Simulation summary

SF6 adsorbed on hydroxylated wurtzite ZnO(0001) with 5.6 bridging OH per nm², not dissociated, surface concentration 0.92E14 cm-2
functional: rev-vdW-DF2//r²SCAN+rVV10
remark: not checked against measurements; the slab has an unscreened polarization field
E_slab+ads − E_slab − E_ads,free: -0.21 eV